Simulation summary

Task: estimate the HSE06 on r2SCAN geometries result for an In atom (neighbours O at 2.20, 2.22, 2.26, 2.28, 2.29, 2.30 and 2.50 Å; nearest metal In at 3.10 Å; 4.39 Å from the defect) at an O vacancy (charge +1; the missing O was bonded to 3 In; nearest metals In at 2.0 Å, In at 2.1 Å, In at 2.3 Å, In at 3.3 Å and Ga at 3.6 Å) in amorphous oxide with a metal composition of In:Ga:Zn = 3:1:1 (remark: not checked against measurements; a learned potential made the glass; it may ionize in a larger cell; this method's Ga and In couplings were 30 to 70% too small in two measured radicals; the isotropic part lacks core polarization; this form is never the stable one in HSE06).
Answer: A$_{iso}$(¹¹⁵In) 181 MHz, principal value of A(¹¹⁵In) with the smallest magnitude 180 MHz, middle eigenvalue of the In-115 hyperfine matrix (ordered by magnitude) 181 MHz and principal ¹¹⁵In hyperfine coupling constant of greatest magnitude 183 MHz

Q: What does LAK on r2SCAN geometries give for an In atom (neighbours O at 2.09, 2.12, 2.19, 2.28 and 2.32 Å; nearest metal Zn at 2.91 Å; 2.0 Å from the defect) at an O vacancy (charge +1; the missing O was bonded to 2 In and 1 Zn; nearest metals In at 1.9 Å, In at 2.0 Å, Zn at 2.1 Å, Zn at 3.4 Å and Zn at 3.4 Å) in amorphous oxide of In and Zn in the atomic ratio 1:1 (remark: not checked against measurements; a learned potential made the glass; it may ionize in a larger cell; the isotropic part lacks core polarization; this form is never the stable one in HSE06)?
A: The A$_{iso}$(¹¹⁵In) is 529 MHz, the principal value of A(¹¹⁵In) with the smallest magnitude is 499 MHz, the middle eigenvalue of the In-115 hyperfine matrix (ordered by magnitude) is 504 MHz and the principal ¹¹⁵In hyperfine coupling constant of greatest magnitude is 584 MHz.